DFT results

At the DFT (PBEsol) level, the band of the antisymmetric Ti-Cl stretch of Cl bonded to Ti (mixed with the bend of OH bonded to Hf and Ti; skeletal bend at Ti bonded to three Cl and two O; the lower in wavenumber of 2 such; one mode per cell) at the reacting site after the step Hf-O-H* + TiCl4 → Hf-O-TiCl3* + HCl (earlier: HfCl4 binds at O-H and loses Cl as HCl, then H2O replaces the grafted group's Cl with OH, releasing HCl (three times)) on Q³ α-cristobalite SiO2(101) surface (4.9 SiOH nm⁻²) (cell covering 1.6 square nanometres) (remark: the product may have lower forms) shows an average bond length for the stretching mode of 2.191 Å.